Relaxed structures from a DFT study of a Si vacancy near the interface of SiO2 on the polar faces of 4H-SiC (model 4)

They can include metastable forms and reference structures, such as a clean host or a free molecule. Learned potentials proposed many of the starting structures, and made any amorphous part.

A periodic cell (C92H8O62Si117, charge -2), relaxed in r2SCAN:
279
Lattice="11.0972 0 0 -0.4268 11.089 0 -0.2095 -0.4619 25.8273" pbc="T T T"
C 9.705 1.161 0.708
C 6.707 1.912 0.701
C 8.899 4.155 0.661
C 10.338 9.291 0.664
C 7.215 9.984 0.718
C 1.552 0.265 0.808
C 3.718 2.524 0.844
C 0.741 3.331 0.752
C 5.931 4.691 0.821
C 2.944 5.496 0.818
C 0.028 6.34 0.824
C 8.086 7.076 0.807
C 5.082 7.678 0.758
C 4.179 10.673 0.765
Si 3.556 8.758 1.149
Si 6.302 0.125 1.269
Si 8.443 2.389 1.307
Si 4.646 5.977 1.343
Si 9.026 10.493 1.306
Si 3.299 0.761 1.389
Si 0.314 1.542 1.375
Si 2.455 3.797 1.372
Si 10.623 4.611 1.361
Si 7.636 5.333 1.371
Si 1.792 6.872 1.419
Si 9.833 7.581 1.351
Si 6.752 8.262 1.365
Si 5.413 3.027 1.509
C 0.253 10.229 1.559
C 0.684 9.802 3.046
C 6.319 0.127 3.207
C 8.441 2.361 3.225
C 3.74 8.966 3.196
C 8.86 10.48 3.22
C 3.315 0.84 3.278
C 0.322 1.624 3.26
C 2.467 3.805 3.276
C 10.576 4.572 3.259
C 7.602 5.306 3.267
C 4.628 6.009 3.255
C 1.629 6.756 3.305
C 9.746 7.54 3.255
C 6.739 8.263 3.258
C 5.448 3.057 3.35
Si 1.589 0.368 3.842
Si 9.72 1.109 3.847
Si 5.014 7.766 3.834
Si 2.025 8.529 3.757
Si 10.15 9.276 3.841
Si 7.165 9.991 3.841
Si 4.178 10.679 3.817
Si 6.748 1.828 3.876
Si 3.729 2.559 3.902
Si 0.754 3.334 3.871
Si 8.878 4.072 3.87
Si 5.897 4.802 3.895
Si 2.907 5.535 3.876
Si -0.078 6.297 3.871
Si 8.032 7.043 3.862
C 5.032 7.764 5.75
C 2.026 8.528 5.719
C 4.189 10.712 5.745
C 1.612 0.368 5.753
C 9.721 1.114 5.76
C 6.751 1.84 5.778
C 3.75 2.577 5.788
C 0.758 3.33 5.77
C 8.877 4.064 5.771
C 5.899 4.802 5.783
C 2.909 5.54 5.77
C -0.092 6.289 5.771
C 8.023 7.028 5.765
C 10.157 9.254 5.752
C 7.167 9.987 5.757
Si 11.006 -0.115 6.377
Si 8.025 0.611 6.397
Si 5.04 1.339 6.387
Si 2.038 2.095 6.383
Si 10.154 2.832 6.395
Si 7.176 3.567 6.4
Si 4.186 4.308 6.387
Si 1.194 5.055 6.376
Si 9.302 5.792 6.385
Si 6.308 6.537 6.381
Si 3.317 7.286 6.35
Si 0.34 8.023 6.367
Si 8.448 8.758 6.373
Si 5.462 9.487 6.378
Si 2.477 10.23 6.361
C 11.014 -0.109 8.285
C 8.029 0.615 8.308
C 5.049 1.345 8.301
C 2.048 2.107 8.284
C 10.159 2.83 8.311
C 7.183 3.568 8.311
C 4.194 4.304 8.277
C 1.199 5.051 8.272
C 9.301 5.787 8.288
C 6.308 6.53 8.286
C 3.33 7.274 8.265
C 0.342 8.017 8.281
C 8.45 8.754 8.283
C 5.472 9.49 8.3
C 2.485 10.235 8.277
Si 1.634 0.384 8.885
Si 9.73 1.102 8.933
Si 6.753 1.845 8.932
Si 3.765 2.583 8.888
Si 0.77 3.339 8.911
Si 8.891 4.067 8.931
Si 5.893 4.799 8.903
Si 2.912 5.537 8.87
Si -0.08 6.28 8.88
Si 8.014 7.023 8.885
Si 5.031 7.769 8.904
Si 2.058 8.507 8.882
Si 10.157 9.257 8.887
Si 7.181 9.982 8.925
Si 4.188 10.712 8.924
C 2.92 5.521 10.75
C 1.644 0.397 10.768
C 6.761 1.849 10.843
C 3.774 2.58 10.771
C 0.774 3.345 10.819
C 8.902 4.071 10.847
C 5.892 4.793 10.8
C -0.071 6.277 10.765
C 8.015 7.019 10.766
C 5.036 7.77 10.816
C 2.064 8.501 10.774
C 10.166 9.261 10.778
C 7.188 9.985 10.843
C 4.194 10.709 10.847
C 9.729 1.098 10.851
Si 9.741 7.518 11.33
Si 3.351 0.884 11.432
Si 0.351 1.611 11.412
Si 5.452 3.065 11.443
Si 2.507 3.794 11.412
Si 7.594 5.295 11.419
Si 4.607 6.033 11.395
Si 1.65 6.755 11.354
Si 6.756 8.257 11.43
Si 0.793 9.759 11.358
Si 6.333 0.124 11.478
Si 8.467 2.351 11.489
Si 10.61 4.588 11.491
Si 3.743 8.982 11.478
Si 8.896 10.452 11.51
C 1.689 6.701 13.204
C 9.741 7.514 13.154
C 0.837 9.804 13.206
C 0.342 1.616 13.276
C 2.623 3.674 13.321
C 7.561 5.281 13.312
C 4.591 6.035 13.274
C 6.77 8.25 13.33
C 6.339 0.126 13.386
C 3.393 1.033 13.36
C 8.457 2.365 13.42
C 5.304 3.018 13.369
C 10.642 4.612 13.512
C 3.727 8.983 13.47
C 8.911 10.422 13.55
C 3.767 2.581 13.791
Si 8.091 7.021 13.832
Si 1.659 0.422 13.868
Si 5.805 4.781 13.901
Si 2.924 5.466 13.881
Si -0.006 6.483 13.942
Si 5.079 7.713 13.937
Si 1.894 8.431 13.936
Si 10.34 9.11 13.945
Si 9.771 1.114 14.007
Si 6.725 1.865 14.007
Si 0.853 3.289 13.968
Si 8.857 4.12 14.032
Si 4.183 10.761 13.987
Si 7.131 9.945 14.064
H 3.748 2.598 14.885
C 0.372 8.018 15.162
O 8.429 6.985 15.449
O 1.492 0.442 15.519
O 5.642 4.9 15.534
O 2.805 5.431 15.519
O 10.05 1.215 15.645
O 6.93 1.916 15.637
O 0.884 3.019 15.617
O 5.36 7.505 15.555
O 4.256 10.68 15.637
O 8.612 4.36 15.666
O 6.772 9.874 15.698
Si 0.468 1.535 16.18
H 0.371 8.07 16.245
Si 8.454 5.755 16.511
Si 5.596 6.208 16.514
Si 5.464 10.225 16.63
Si 2.888 5.481 17.13
Si 6.754 1.859 17.238
O 7.03 6.025 17.305
O 9.766 5.762 17.449
O 4.288 6.27 17.48
O 6.267 0.372 17.595
O 5.569 2.895 17.581
O 1.426 6.061 17.552
O 0.586 1.441 17.765
O 4.923 9.186 17.771
O 3.215 4.094 17.904
O 8.069 2.04 18.184
Si -0.027 6.211 18.283
O -0.314 7.776 18.607
Si 4.501 3.434 18.662
Si 0.286 0.87 19.245
O -0.553 10.377 19.182
Si 4.67 9.575 19.343
O 4.04 -0.296 19.506
O 3.812 2.246 19.457
O 0.042 5.263 19.613
O 5.407 4.322 19.689
Si 0.039 8.949 19.67
O 10.163 1.788 19.812
Si 8.539 1.982 19.757
O 1.647 9.008 19.775
O 6.079 9.877 20.024
O 1.656 0.925 20.106
Si 3.278 0.944 20.203
O 2.267 6.459 20.228
O 4.086 8.311 20.172
O 7.949 3.387 20.357
Si 2.586 8.001 20.637
O 7.98 0.754 20.658
Si 1.106 5.465 20.81
Si 6.475 3.902 20.862
O 8.411 9.318 21.028
O -0.422 8.466 21.14
Si 7.169 10.334 21.1
O 1.831 4.149 21.417
O 5.858 2.595 21.577
O 8.62 6.766 21.723
O 3.711 1.071 21.759
O 6.589 5.166 21.855
Si 9.263 8.246 21.894
O 0.466 6.195 22.102
O 2.254 8.184 22.219
Si 4.637 2.149 22.526
O 6.678 10.143 22.621
Si 7.521 6.143 22.757
O 3.845 3.501 22.914
Si 2.486 4.334 22.922
Si 1.506 7.018 23.092
O 2.699 5.907 23.316
O 6.669 7.439 23.335
O 9.326 8.43 23.509
Si 6.314 9.018 23.752
O 5.266 1.53 23.878
O 8.243 5.196 23.891
O 4.723 9.217 23.891
O 7.685 2.568 24.066
O 10.151 3.309 24.105
O 1.527 3.848 24.087
O 0.039 10.014 24.062
O 2.963 -0.274 24.174
O 0.938 1.385 24.215
O 0.528 7.477 24.274
Si 8.676 3.759 24.606
Si 10.517 8.647 24.642
Si 1.461 -0.043 24.78
Si 0.474 2.834 24.751
Si 6.306 2.272 24.887
Si 3.544 9.738 24.878
O 7.116 9.472 25.075
O 5.751 3.826 25.219
O 2.709 8.422 25.331
H 9.476 0.719 25.437
H 7.847 6.61 25.543
H 4.901 7.131 25.491
H 3.579 2.086 25.577
H 2.71 5.097 25.557
H -0.175 5.866 25.557

A periodic cell (C92H8O62Si117), relaxed in r2SCAN:
279
Lattice="11.0972 0 0 -0.4268 11.089 0 -0.2095 -0.4619 25.8273" pbc="T T T"
C 8.883 4.136 0.638
C 9.707 1.168 0.693
C 6.694 1.903 0.711
C 0.741 3.335 0.742
C 10.37 9.276 0.655
C 7.238 9.988 0.703
C 4.163 10.678 0.729
C 1.542 0.27 0.81
C 3.714 2.534 0.836
C 5.917 4.694 0.792
C 2.946 5.512 0.788
C 0.001 6.323 0.762
C 8.104 7.067 0.779
C 5.111 7.719 0.756
O 2.354 8.264 0.884
Si 6.361 0.139 1.303
Si 8.445 2.386 1.31
Si 10.601 4.596 1.345
Si 7.636 5.328 1.35
Si 4.649 5.993 1.336
Si 1.715 6.779 1.347
Si 9.835 7.582 1.34
Si 9.076 10.501 1.305
Si 3.251 0.803 1.412
Si 0.302 1.561 1.379
Si 2.449 3.806 1.374
Si 6.807 8.263 1.356
Si 3.807 8.891 1.367
Si 5.409 3.04 1.518
C 0.231 10.245 1.569
C 0.684 9.825 3.047
C 6.323 0.137 3.207
C 8.445 2.368 3.218
C 10.579 4.585 3.238
C 7.605 5.312 3.244
C 4.638 6.028 3.239
C 1.638 6.787 3.223
C 9.755 7.548 3.235
C 6.759 8.271 3.243
C 3.782 9.002 3.224
C 8.867 10.488 3.21
C 3.321 0.851 3.276
C 0.325 1.639 3.254
C 5.45 3.068 3.347
C 2.469 3.822 3.265
Si 2.015 8.554 3.754
Si 10.152 9.283 3.847
Si 1.583 0.383 3.858
Si 9.723 1.118 3.854
Si 6.758 1.848 3.887
Si 3.732 2.581 3.912
Si 0.754 3.348 3.874
Si 8.882 4.082 3.868
Si 5.907 4.813 3.895
Si 2.913 5.555 3.863
Si -0.074 6.311 3.856
Si 8.047 7.043 3.86
Si 5.057 7.763 3.864
Si 7.182 9.996 3.85
Si 4.195 10.723 3.865
C 1.617 0.379 5.749
C 2.911 5.556 5.746
C -0.078 6.298 5.745
C 5.045 7.774 5.748
C 2.037 8.536 5.69
C 10.163 9.261 5.743
C 7.175 9.995 5.749
C 9.726 1.121 5.753
C 6.757 1.849 5.772
C 3.752 2.587 5.782
C 0.762 3.34 5.759
C 8.883 4.073 5.758
C 5.904 4.813 5.771
C 8.032 7.034 5.752
C 4.197 10.726 5.752
Si 11.009 -0.107 6.383
Si 8.032 0.62 6.404
Si 5.046 1.356 6.4
Si 2.04 2.107 6.389
Si 10.159 2.841 6.397
Si 7.184 3.578 6.403
Si 4.191 4.321 6.384
Si 1.199 5.063 6.374
Si 9.312 5.799 6.381
Si 6.321 6.541 6.388
Si 3.325 7.293 6.351
Si 0.347 8.03 6.363
Si 8.456 8.763 6.377
Si 5.475 9.497 6.391
Si 2.479 10.24 6.366
C 11.018 -0.104 8.278
C 8.034 0.62 8.303
C 5.053 1.353 8.298
C 2.052 2.113 8.278
C 10.163 2.835 8.303
C 7.188 3.575 8.303
C 4.198 4.312 8.266
C 1.204 5.057 8.26
C 9.31 5.793 8.275
C 6.314 6.536 8.28
C 3.335 7.281 8.253
C 0.35 8.022 8.267
C 8.456 8.758 8.275
C 5.478 9.496 8.296
C 2.49 10.239 8.267
Si 1.637 0.389 8.888
Si 9.735 1.108 8.936
Si 6.759 1.851 8.936
Si 3.768 2.591 8.891
Si 0.774 3.345 8.914
Si 8.897 4.072 8.932
Si 5.897 4.804 8.905
Si 2.916 5.543 8.87
Si -0.074 6.285 8.88
Si 8.022 7.027 8.887
Si 5.037 7.773 8.908
Si 2.064 8.511 8.884
Si 10.164 9.261 8.889
Si 7.188 9.987 8.931
Si 4.193 10.717 8.928
C 2.924 5.523 10.743
C 1.648 0.399 10.762
C 9.733 1.1 10.845
C 6.765 1.851 10.836
C 3.777 2.582 10.766
C 0.777 3.348 10.813
C 8.906 4.073 10.841
C 5.895 4.794 10.793
C -0.066 6.279 10.759
C 8.021 7.02 10.76
C 5.04 7.77 10.81
C 2.068 8.502 10.768
C 10.171 9.262 10.771
C 7.193 9.986 10.838
C 4.197 10.711 10.841
Si 9.745 7.519 11.331
Si 3.354 0.886 11.432
Si 0.354 1.613 11.412
Si 5.456 3.066 11.442
Si 2.51 3.795 11.411
Si 7.597 5.295 11.419
Si 4.609 6.033 11.395
Si 1.653 6.756 11.354
Si 6.76 8.256 11.43
Si 0.797 9.761 11.358
Si 6.338 0.126 11.476
Si 8.471 2.353 11.489
Si 10.613 4.59 11.493
Si 3.747 8.983 11.48
Si 8.902 10.453 11.51
C 1.692 6.699 13.201
C 9.743 7.513 13.152
C 0.842 9.803 13.204
C 0.344 1.614 13.273
C 2.625 3.67 13.317
C 7.562 5.278 13.307
C 4.592 6.031 13.271
C 6.772 8.244 13.327
C 6.343 0.125 13.378
C 3.396 1.032 13.356
C 8.458 2.362 13.415
C 5.307 3.014 13.364
C 10.644 4.61 13.508
C 3.731 8.981 13.465
C 8.916 10.42 13.539
C 3.769 2.579 13.786
Si 8.095 7.016 13.835
Si 1.662 0.421 13.871
Si 5.806 4.775 13.898
Si 2.924 5.46 13.882
Si -0.004 6.481 13.941
Si 5.081 7.708 13.937
Si 1.897 8.429 13.935
Si 10.344 9.108 13.944
Si 9.773 1.111 14.004
Si 6.728 1.861 14.007
Si 0.854 3.286 13.97
Si 8.858 4.115 14.028
Si 4.187 10.761 13.98
Si 7.138 9.942 14.051
H 3.751 2.596 14.879
C 0.377 8.014 15.161
O 1.491 0.442 15.522
O 5.635 4.884 15.53
O 2.795 5.409 15.519
O 8.433 6.969 15.451
O 10.046 1.209 15.641
O 6.93 1.905 15.641
O 0.88 3.015 15.619
O 5.354 7.49 15.555
O 4.266 10.687 15.628
O 8.603 4.344 15.66
O 6.785 9.868 15.684
Si 0.462 1.532 16.181
H 0.374 8.065 16.243
Si 8.441 5.735 16.509
Si 5.584 6.19 16.512
Si 5.478 10.217 16.608
Si 2.881 5.436 17.13
Si 6.757 1.839 17.241
O 7.019 6.007 17.304
O 9.745 5.72 17.462
O 4.277 6.232 17.482
O 6.281 0.347 17.599
O 5.567 2.865 17.599
O 1.412 5.993 17.568
O 4.933 9.162 17.732
O 0.562 1.434 17.772
O 3.207 4.05 17.916
O 8.062 2.025 18.207
Si -0.044 6.173 18.278
O -0.311 7.749 18.57
Si 4.489 3.389 18.671
Si 0.273 0.836 19.239
O -0.566 10.342 19.172
Si 4.719 9.524 19.304
O 4.104 -0.341 19.547
O 3.817 2.202 19.494
Si 0.05 8.918 19.625
O 5.381 4.262 19.73
O 0 5.274 19.654
O 1.659 8.986 19.728
O 10.143 1.728 19.847
Si 8.52 1.939 19.776
O 6.155 9.754 19.977
O 1.66 0.862 20.091
O 4.117 8.249 20.105
Si 3.279 0.881 20.198
O 2.253 6.434 20.224
O 7.912 3.322 20.419
Si 2.614 7.979 20.565
O 7.928 0.715 20.677
Si 1.085 5.467 20.823
Si 6.442 3.855 20.899
O -0.403 8.409 21.099
Si 7.158 10.286 21.097
O 8.452 9.345 21.183
O 1.819 4.155 21.44
O 5.806 2.594 21.7
O 8.603 6.741 21.71
O 3.68 0.994 21.783
O 6.562 5.139 21.874
Si 9.315 8.188 21.901
O 0.489 6.213 22.152
O 2.334 8.187 22.159
Si 4.562 2.086 22.566
O 6.534 10.081 22.588
Si 7.528 6.093 22.744
Si 2.45 4.339 22.945
O 3.725 3.377 23.046
Si 1.587 7.045 23.046
O 2.759 5.913 23.307
O 6.681 7.391 23.371
O 9.45 8.26 23.53
Si 6.328 8.956 23.738
O 5.187 1.388 23.941
O 8.256 5.137 23.872
O 4.684 9.115 23.965
O 7.63 2.516 24.053
O 10.11 3.164 24.098
O 1.404 3.982 24.094
O -0.09 10.112 24.082
O 2.45 10.621 24.147
O 1.112 1.449 24.217
O 0.805 7.67 24.307
Si 8.654 3.692 24.58
Si -0.507 8.649 24.645
Si 0.473 2.848 24.741
Si 1.404 -0.027 24.797
Si 3.807 10.148 24.786
Si 6.269 2.229 24.89
O 7.081 9.51 25.05
O 5.708 3.784 25.199
H 9.475 0.732 25.423
H 2.731 5.067 25.526
H -0.227 5.836 25.494
H 7.87 6.607 25.515
H 4.869 7.218 25.488
H 3.556 2.126 25.571

A periodic cell (C92H8O62Si117), relaxed in r2SCAN:
279
Lattice="11.0972 0 0 -0.4268 11.089 0 -0.2095 -0.4619 25.8273" pbc="T T T"
C 9.726 1.134 0.734
C 6.721 1.913 0.696
C 0.76 3.324 0.746
C 8.906 4.145 0.659
C 10.435 9.304 0.732
C 7.202 9.96 0.675
C 1.556 0.168 0.838
C 3.722 2.525 0.835
C 5.934 4.692 0.806
C 2.944 5.513 0.802
C 0.017 6.326 0.809
C 8.098 7.076 0.798
C 5.087 7.68 0.752
C 4.205 10.688 0.766
Si 3.626 8.817 1.171
Si 6.317 0.147 1.277
Si 8.444 2.394 1.314
Si 4.649 5.978 1.339
Si 8.917 10.489 1.307
Si 3.333 0.773 1.413
Si 0.318 1.608 1.385
Si 2.473 3.808 1.375
Si 10.61 4.6 1.372
Si 7.64 5.325 1.371
Si 1.755 6.843 1.415
Si 9.827 7.553 1.381
Si 6.754 8.242 1.362
Si 5.427 3.03 1.508
C 0.512 9.998 1.491
C 0.693 9.802 3.007
C 6.331 0.127 3.203
C 8.451 2.357 3.223
C 4.632 6.009 3.245
C 6.743 8.264 3.247
C 3.73 8.973 3.18
C 8.873 10.477 3.204
C 3.334 0.85 3.28
C 0.332 1.618 3.253
C 5.458 3.057 3.344
C 2.474 3.81 3.269
C 10.582 4.566 3.258
C 7.606 5.301 3.261
C 1.621 6.764 3.291
C 9.744 7.521 3.26
Si 1.621 0.382 3.846
Si 5.02 7.758 3.837
Si 2.047 8.506 3.801
Si 10.144 9.247 3.836
Si 4.192 10.688 3.835
Si 9.723 1.116 3.863
Si 6.756 1.831 3.889
Si 3.745 2.573 3.916
Si 0.765 3.339 3.885
Si 8.881 4.07 3.882
Si 5.903 4.801 3.901
Si 2.917 5.537 3.881
Si -0.079 6.285 3.891
Si 8.025 7.03 3.876
Si 7.165 9.986 3.851
C 1.619 0.361 5.736
C 5.037 7.766 5.738
C 2.032 8.529 5.712
C 10.172 9.255 5.728
C 7.179 9.986 5.747
C 4.199 10.71 5.74
C 9.729 1.111 5.754
C 6.759 1.839 5.775
C 3.757 2.577 5.786
C 0.766 3.326 5.765
C 8.882 4.061 5.769
C 5.904 4.802 5.778
C 2.914 5.542 5.762
C -0.086 6.285 5.77
C 8.028 7.026 5.762
Si 8.032 0.611 6.406
Si 5.049 1.341 6.397
Si 2.047 2.095 6.39
Si 10.16 2.831 6.405
Si 7.182 3.567 6.411
Si 4.194 4.309 6.396
Si 1.201 5.051 6.387
Si 9.305 5.788 6.397
Si 6.313 6.534 6.389
Si 3.329 7.28 6.361
Si 0.345 8.017 6.376
Si 8.456 8.754 6.376
Si 5.472 9.485 6.387
Si 2.488 10.231 6.372
Si 10.587 10.973 6.382
C 11.021 -0.112 8.276
C 8.036 0.613 8.304
C 5.056 1.343 8.298
C 2.054 2.102 8.277
C 10.165 2.827 8.307
C 7.188 3.567 8.309
C 4.2 4.303 8.274
C 1.205 5.048 8.269
C 9.307 5.784 8.286
C 6.313 6.53 8.282
C 3.336 7.273 8.26
C 0.348 8.015 8.274
C 8.46 8.752 8.273
C 5.48 9.488 8.294
C 2.493 10.232 8.27
Si 1.64 0.381 8.892
Si 9.737 1.099 8.94
Si 6.76 1.843 8.941
Si 3.771 2.581 8.895
Si 0.776 3.335 8.92
Si 8.897 4.064 8.941
Si 5.899 4.798 8.912
Si 2.918 5.534 8.878
Si -0.075 6.276 8.888
Si 8.021 7.02 8.891
Si 5.038 7.767 8.913
Si 2.065 8.505 8.889
Si 10.165 9.255 8.894
Si 7.189 9.98 8.932
Si 4.197 10.71 8.932
C 2.926 5.519 10.748
C 1.65 0.393 10.764
C 9.736 1.095 10.848
C 6.767 1.846 10.841
C 3.779 2.577 10.769
C 0.78 3.342 10.817
C 8.909 4.068 10.846
C 5.898 4.79 10.798
C -0.065 6.273 10.763
C 8.021 7.017 10.763
C 5.041 7.767 10.813
C 2.07 8.498 10.77
C 10.172 9.258 10.774
C 7.195 9.982 10.838
C 4.2 10.705 10.843
Si 9.747 7.515 11.334
Si 3.357 0.88 11.437
Si 0.357 1.608 11.416
Si 5.458 3.062 11.447
Si 2.513 3.79 11.417
Si 7.599 5.291 11.424
Si 4.612 6.03 11.401
Si 1.655 6.752 11.358
Si 6.762 8.254 11.434
Si 0.799 9.756 11.361
Si 6.34 0.121 11.482
Si 8.473 2.348 11.495
Si 10.616 4.585 11.499
Si 3.748 8.979 11.485
Si 8.902 10.449 11.517
C 1.694 6.697 13.203
C 9.746 7.511 13.153
C 0.843 9.8 13.204
C 0.347 1.612 13.275
C 2.629 3.67 13.322
C 7.566 5.277 13.312
C 4.596 6.031 13.275
C 6.774 8.245 13.328
C 6.344 0.122 13.384
C 3.399 1.029 13.359
C 8.462 2.362 13.42
C 5.309 3.014 13.368
C 10.649 4.607 13.51
C 3.732 8.979 13.467
C 8.916 10.417 13.546
C 3.773 2.577 13.79
Si 8.097 7.018 13.836
Si 1.665 0.418 13.871
Si 5.81 4.776 13.905
Si 2.928 5.462 13.887
Si -0.001 6.48 13.944
Si 5.084 7.709 13.94
Si 1.899 8.427 13.938
Si 10.346 9.106 13.947
Si 9.777 1.109 14.01
Si 6.73 1.86 14.01
Si 0.858 3.283 13.974
Si 8.863 4.116 14.037
Si 4.188 10.757 13.989
Si 7.136 9.94 14.065
H 3.754 2.592 14.883
C 0.378 8.014 15.162
O 8.436 6.982 15.449
O 1.497 0.435 15.519
O 5.644 4.895 15.536
O 2.801 5.429 15.522
O 10.055 1.207 15.645
O 6.934 1.91 15.639
O 0.887 3.011 15.62
O 5.364 7.499 15.556
O 4.261 10.673 15.636
O 8.62 4.358 15.667
O 6.776 9.865 15.696
Si 0.472 1.526 16.184
H 0.38 8.067 16.244
Si 8.459 5.753 16.514
Si 5.6 6.203 16.518
Si 5.469 10.213 16.63
Si 2.891 5.477 17.134
Si 6.755 1.848 17.24
O 7.036 6.02 17.307
O 9.771 5.766 17.452
O 4.293 6.262 17.483
O 6.276 0.358 17.596
O 5.564 2.876 17.584
O 1.435 6.063 17.569
O 0.589 1.421 17.769
O 4.92 9.175 17.77
O 3.213 4.088 17.909
O 8.068 2.036 18.189
Si -0.023 6.209 18.288
O -0.309 7.77 18.638
Si 4.499 3.426 18.66
O -0.561 10.371 19.215
Si 0.287 0.863 19.251
Si 4.676 9.569 19.338
O 4.052 -0.298 19.511
O 3.812 2.252 19.484
O 0.041 5.259 19.623
O 5.412 4.312 19.69
Si 0.04 8.947 19.692
O 10.168 1.787 19.82
Si 8.546 1.98 19.755
O 1.646 9.015 19.813
O 6.095 9.86 20.012
O 1.658 0.917 20.116
Si 3.278 0.936 20.201
O 4.091 8.316 20.194
O 2.266 6.46 20.264
O 7.962 3.385 20.366
O 7.985 0.753 20.667
Si 2.593 8.005 20.654
Si 1.101 5.458 20.814
Si 6.481 3.89 20.851
O 8.409 9.322 21.083
Si 7.164 10.337 21.092
O -0.418 8.46 21.174
O 1.83 4.144 21.429
O 5.877 2.579 21.582
O 8.62 6.756 21.74
O 3.709 1.056 21.769
O 6.584 5.147 21.865
Si 9.264 8.233 21.908
O 0.46 6.174 22.126
O 2.259 8.177 22.248
Si 4.646 2.138 22.509
O 6.637 10.144 22.612
Si 7.509 6.128 22.75
O 3.868 3.496 22.914
Si 2.508 4.323 22.912
Si 1.51 6.996 23.087
O 2.699 5.892 23.345
O 6.663 7.429 23.344
O 9.327 8.386 23.549
Si 6.296 9.005 23.72
O 5.264 1.519 23.88
O 8.233 5.195 23.907
O 4.704 9.183 23.902
O 0.029 10.006 24.04
O 7.703 2.551 24.072
O 10.164 3.328 24.112
O 1.572 3.806 24.096
O 2.956 -0.27 24.213
O 0.896 1.356 24.26
O 0.558 7.47 24.306
Si 8.676 3.76 24.594
Si 10.543 8.631 24.616
Si 0.481 2.837 24.733
Si 1.446 -0.067 24.767
Si 6.31 2.266 24.867
Si 3.55 9.736 24.881
O 7.096 9.484 25.053
O 5.758 3.82 25.212
O 2.705 8.446 25.402
H 9.519 0.677 25.462
H 2.713 5.106 25.54
H -0.19 5.844 25.543
H 7.866 6.604 25.534
H 4.895 7.141 25.485
H 3.584 2.083 25.568
